Computed values

1. Sr2Au4SnGe3 (P-4m2, No. 115): r²SCAN density of states within about 0.4 eV of the Fermi level 0.369 states/eV per atom